Simulation summary

## tetragonal PbSnF<sub>2</sub>I<sub>2</sub> (P4mm, No. 99)
GGA-PBEsol results
electron effective mass: 0.37 m_e